| Compound | Space group | Theory | Result |
|---|---|---|---|
| SrCaZnBiAs | Cmc21 | r²SCAN | density 5.58 g/cc; decomposition energy ΔEd (compound minus competing phases) 23 meV/atom; cohesive energy per atom 3.09 eV atom⁻¹ |
| GaAl2 | R-3m | r²SCAN | ρph(300 K) along the most conductive axis 5.23 μΩ-cm; electrical resistivity anisotropy ratio (max/min) 1.09; r2SCAN electron-phonon resistivity at 77 K in the Ziman approximation 0.82 μΩ-cm; temperature coefficient of resistivity (TCR) due to electron-phonon scattering at 300 K, calculated with r2SCAN 0.371 % per K; Drude mean free time of electrons at 300 K from the r2SCAN functional 7.8 fs; ħω_p (r²SCAN) 10.65 eV |
| TaO2(ClO2) | P21 | HSE | computed Eg^dir 3.99 eV |
| LiInRh4O8 | F-43m | r²SCAN | net magnetic moment μ 0.0 μB/atom |
| Ca2ScP2F | P-3m1 | r²SCAN | ion-clamped dielectric constant 8.35; frequency of the lowest Γ-point optical mode 35 cm⁻¹; maximum phonon frequency ω_max at Γ (with NAC) 377 cm⁻¹; wavenumber of the lowest infrared-active vibration 35 cm⁻¹ |
| PbSb2Se2S2 | R-3m | r²SCAN+rVV10 | density 6.10 g/cc; decomposition energy ΔEd (compound minus competing phases) 33 meV/atom; cohesive energy per atom 3.27 eV atom⁻¹ |
| Cs2NaRhF6 | R-3m | r²SCAN+rVV10 | net magnetic moment μ 0.0 μB/atom |
| CaAl2ThO6 | Pmc21 | r²SCAN | net magnetic moment μ 0.0 μB/atom |